At the GW (G0W0 from r2SCAN) level, KScO2 (R-3m) shows a calculated band gap of 6.29 eV.